## W_5 on OH-covered monoclinic HfO₂(1̄11) (terminal OH: 2.3 nm⁻², bridging OH: 2.3 nm⁻²)
r2SCAN+rVV10 results
remark: this method missed its lab check; reactions weren't searched for, so a lower one may exist
energy of the configuration with broken surface bonds relative to the lowest-energy intact one: -1.61 eV

## antimony telluride, Sb primary knock-on atom (PKA), tetradymite, 6 Te neighbours, 140 atoms, 0 K, r2SCAN+rVV10 lattice, kick direction [-1 0.13 0.87 0.07], 18° off the nearest bond, impact parameter 0.9 Å at the Te atom 2.8 Å downstream, one simulation after a 32.6 eV kick
r2SCAN molecular dynamics results
excess potential energy over the defect-free crystal at t = 864.06 fs: 12.67 eV
excess potential energy over the defect-free crystal at t = 1291.56 fs: 9.88 eV

## two parallel WSi₂N₄ layers sliding from AbBcBbA BcCaCcB to AbBcBbA CaAbAaC registry, out-of-plane pressure of 1 GPa, stacking labeled bottom to top, anions in uppercase
r2SCAN+rVV10 results
remark: not checked against measurements
energy per unit length of a shear soliton (FK model): 1.923 eV/nm
line energy of a tensile domain wall in the Frenkel-Kontorova model: 3.205 eV/nm
FK-model width of a tensile domain boundary: 10.81 nm

## aqueous-phase reaction in which peroxyacetic acid oxidizes the Si–H bond of the silicon model cluster SiH(SiH₃)F–H, 3 more waters included explicitly, 1 mol dm⁻³ etchant, oxidation proceeds stepwise
ωB97M-V/C-PCM//B3LYP-D4 results
remark: this method missed its lab check; the change with temperature is unreliable
decadic logarithm of the Eyring–Polanyi rate per bond in s⁻¹ at 80 °C with etchant at 1 mol dm⁻³: -2.5

## gaseous MgCp(iPr), name: (cyclopentadienyl)(isopropyl)magnesium
binary-encounter-Bethe (BEB) theory on Hartree-Fock orbitals with an ωB97M-V threshold results
remark: not checked against measurements
electron kinetic energy at the ionisation cross-section peak (E_peak): 70 eV

## antipolar Pbca phase of ZrO₂ with Ga substituted on 6.25% of the cation sites and 1.56% of the O sites vacant for charge compensation, epitaxial constraint: polar phase (001), biaxial strain +2%, orientation of lowest energy for this phase, 1 SQS, Zr₃₀Ga₂O₆₃
r2SCAN+rVV10 results
Q_Bader(Ga), mean: 1.99 e
Q_Bader(Zr), mean: 2.69 e
Q_Bader(O), mean: -1.34 e

## zinc blende Al0.75Sc0.25N with C on 4.17% of the anion sites and O on 4.17% of the anion sites, σ = 0, single SQS configuration, Al₃₆Sc₁₂C₂N₄₄O₂
r2SCAN+rVV10 results
O effective coordination number: 3.8
mean bond distance of O to its bonded neighbours: 1.984 angstrom
C effective coordination number: 4.0
mean bond distance of C to its bonded neighbours: 1.942 angstrom

## CO(ads) on (Al,Ir)-terminated IrAl(110) with Al(CH₃)(ads) already present at 6.8 nm⁻², slab cell with a surface area of 1.02 nm²
optB88-vdW//rev-vdW-DF2 results
remark: the same calculation in rev-vdW-DF2 missed its lab check on clean surfaces
binding energy to the surface (negative if bound): -0.54 eV
change in adsorption energy relative to the clean surface (positive = weaker binding): 1.57 eV

## zinc-blende indium phosphide in F4̄3m, cubic, interstitial As atom, neutral charge state with 1 unpaired electron
r2SCAN meta-GGA results
remark: its structure depends on the supercell's size
on-site force constant of As along the softest direction: 10.0 eV/Å²
intermediate principal on-site spring constant k_mid of arsenic: 10.0 eV/Å²
on-site force constant of As along the stiffest direction: 11.1 eV/Å²

## adsorbed O monomer on the clean (001) surface of beta-Mo₂N
transition-state theory on rev-vdW-DF2 results
remark: the same calculation in r2SCAN+rVV10 missed its lab check on barriers
hop frequency per pathway in the easiest direction at 25 °C: 1.6e+06 s⁻¹
hop frequency per pathway in the easiest direction at 100 °C: 3.5e+07 s⁻¹
hop frequency per pathway in the easiest direction at 250 °C: 1.2e+09 s⁻¹
hop frequency per pathway in the easiest direction at 400 °C: 8.2e+09 s⁻¹

## stepped V(110) surface with a single Rh adatom at a close-packed step
RPBE results
remark: the same calculation in r2SCAN+rVV10 missed its lab check on metal adatoms; the adatom is metastable, as it's lower once it enters or rearranges the surface; the program warned about an electronic state
adsorption energy at the base of the step, with respect to an isolated atom (negative means binding): -6.328 eV

## Mo(110)-(2×1) with 0.5 ML of O in threefold hollow sites, F atom (bonded to 2 Mo of the surface) of reacted ClF3 (split into Cl (on Mo) and 3 × F (on Mo)), coverage = 0.89/nm2
r2SCAN ΔSCF on r2SCAN+rVV10 geometries results
remark: not checked against measurements; other products may be lower
ΔEB(F 1s) + Φ(adsorbate-free surface), relative to the average over 3 F bonded to Cl in gaseous ClF₃: -3.95 eV
initial-state part of the F 1s shift (relative to F bonded to Cl in gaseous ClF3, a mean over 3 such atoms, after adding the adsorbate-free surface's work function): -0.89 eV
final-state (screening) part of the F 1s shift (relative to F bonded to Cl in gaseous ClF3, a mean over 3 such atoms, after adding the adsorbate-free surface's work function): -3.06 eV

## the reaction SiH2Cl2* → SiHCl2* + H* on Ni-terminated δ-Ni2Si(100) (axes b < a < c) precovered with 22.9 Ni per nm², 1.05 nm² cell
rev-vdW-DF2 results
remark: the saddle is mainly another motion than the bond's breaking
TS Si···H distance (bond cleavage): 1.51 angstrom
magnitude of the imaginary frequency at the transition state in the rigid-slab approximation: 42 1/cm
net QTAIM charge on the adsorbate in the transition state: -0.01 e
change in forward activation energy on including zero-point energy: -0.03 eV

## α-Ga₂O₃:Ta (R-3c) with Ta_Ga on 6.25% of Ga sites, 2.6×10²¹ cm⁻³, periodic neutral impurities, r2SCAN lattice of the undoped host, spin-orbit coupling neglected
TASK on r2SCAN geometries results
remark: not checked against measurements; dopant states pin the Fermi level, so the carrier count is an estimate
rms electron–impurity matrix element times supercell volume at momentum transfer 0.86 Å⁻¹, 1.91 eV from the band edge: 20 eV Å³

## molybdenum monocarbide in P6̄m2, hexagonal, Au-on-Mo substitution, chemical potentials bounded by the elemental phases or spontaneous vacancy formation, competing compounds not considered
PBEsol on r2SCAN geometries results
remark: not checked against measurements
defect formation energy of dissolved Au, Mo-rich chemical potentials, bulk Au reference: 4.81 eV
defect formation energy of dissolved Au, C-rich chemical potentials, bulk Au reference: 4.36 eV

## the Si vacancy on Si-terminated ThSi2-type LaSi2(101), top atoms shifted to the lowest form found in the cut's own cell
RPBE + transition-state theory with r2SCAN vibrations results
remark: the same calculation in r2SCAN missed its lab check on pure metals' adatoms; a lower path may exist; this form of the face wouldn't be stable in equilibrium
log₁₀(D⊥ / cm² s⁻¹) of the defect at 300 °C, perpendicular to [010]: -15.1

## amorphous indium-gallium oxide (1:1 In:Ga), O atom (bonded to 2 In and 1 Ga; 3.77 Å from the defect) at interstitial H (charge -1; as H on metal; nearest metals Ga at 1.5 Å, Ga at 1.7 Å, Ga at 2.9 Å, In at 3.0 Å and In at 3.3 Å)
r2SCAN meta-GGA results
remark: such values missed their lab check; a learned potential made the glass; usually not the lowest form at this charge
¹⁷O C_Q: 6.55 MHz
quadrupolar asymmetry parameter ηQ: 0.22

## a-MgSiO₃, reaction Si-O + H2 → Si-H + H-O of one molecule with one Si-O bond, at one 1.65 Å bond of the attacked SiO4 unit, selected for low transition-state energy, the leaving O bound to 1 Si and 2 Mg at 93° and 113° from the bond
r2SCAN+rVV10 results
remark: a learned potential made the glass
calculated gamma-point energy gap of the simulation cell before exposure to the molecule: 4.46 eV
calculated reactant-state energy gap of the cell at the Gamma point (molecule alongside): 4.58 eV
calculated Γ-point band gap of the product supercell: 4.44 eV

## Nb₄N₃ in I4/mmm, tetragonal, Bi-on-Nb substitution, most stable of the symmetry-inequivalent sites
PBEsol on r2SCAN geometries results
remark: not checked against measurements
defect formation energy of dissolved Bi, chemical potentials fixed by bulk Bi and bulk Nb: 5.89 eV

## reaction of [Pb(C₃H₄N₂)(H₂O)₃]²⁺ with C₃H₄N₂ in water to give [Pb(C₃H₄N₂)₂(H₂O)₂]²⁺ and H₂O, ligand, in any protonation state: imidazole
LC-ωPBE-D3(BJ)/SMD//B3LYP-D4 with no outer waters results
remark: the same calculation in ωB97M-V/SMD missed its lab check; the method's mean absolute error on like measurements is 10.4 log units
log10 of the association constant at 25 °C: 2.3

## gas-phase ion-pair formation e⁻ + NbCl4(NHtBu) → NbCl3(NHtBu)⁺ + Cl⁻ + e⁻
PBE0-D3(BJ)//ωB97X-D3(BJ) results
remark: not checked against measurements
thermochemical threshold at 0 K: 6.41 eV

## solid MnCl₂ in R-3m, etch reaction MnCl2(s) + 2 C2H6(g) → Mn(C2H5)2(g) + 2 HCl(g)
RPBE//r2SCAN+rVV10 results
remark: only r2SCAN+rVV10 has a lab check's verdict
overall reaction energy per atom removed: 5.38 eV

## non-crystalline InGaZnO₄ formed by cooling at 270 kelvin per picosecond, O atom (neighbours Ga at 1.88 Å (which has 4 O), Ga at 1.92 Å (4 O), In at 2.23 Å (4 O); 2.97 Å from the defect) at an O vacancy holding one H (charge 0; as H on metal; the missing O was bonded to 1 In and 2 Ga; nearest metals Ga at 1.7 Å, Ga at 1.7 Å, Zn at 2.9 Å, In at 3.4 Å and Zn at 3.5 Å)
r2SCAN meta-GGA results
remark: not checked against measurements; a learned potential made the glass; this form is never the stable one in HSE06
¹⁷O Fermi contact term: -56.0 MHz
smallest-magnitude ¹⁷O A-tensor principal component: -45.6 MHz
¹⁷O HFC tensor principal value of intermediate magnitude: -45.7 MHz
principal ¹⁷O hyperfine coupling constant of largest magnitude: -76.7 MHz

## gaseous SbH2Et, name: ethyldihydridoantimony
G0W0@ωB97X-D3(BJ)//ωB97X-D3(BJ) results
electron binding energy of occupied level 1, numbered downward from the highest with degenerate levels taken together: 9.1 eV